First-principles data

| formula | symmetry | system | theory | remark | result |
|---|---|---|---|---|---|
| B1 magnesium oxide | - | Na–H defect pair (Na(Mg)–H(i)), charge -1, spin 1/2, about C3v symmetry, nucleus: Mg with 1 H at 1.86 Å and 6 O at 2.09 to 2.19 Å, 1.86 Å from the atom with the most spin, mean of 3 alike | r²SCAN on HSE06 geometries | this charge is never the stable one; the sign means little, as η is near 1 | ²⁵Mg quadrupolar coupling constant C_Q -1.92 MHz |
| IGZO | P2/m | Li–Mg defect pair (Li(Zn)–Mg(Zn)), Ga and Zn ordered in rows, charge 0, spin 1/2, about C1 symmetry, nucleus: Mg with 5 O at 1.97 to 2.17 Å, part of the defect, 4.1 Å from the atom with the most spin | PBEsol on HSE06 geometries | - | ²⁵Mg quadrupolar coupling constant C_Q -2.64 MHz; local spin population from Voronoi analysis 0.000 electrons |